ordered Ga0.75Al0.25As [P3m1], under 4 GPa pressure by HSEsol => computed direct band gap 1.476 eV; vs experimental value: Ga0.75Al0.25As (alloy, F-43m): band gap 1.81 eV (film, 300 K, direct, reflectivity)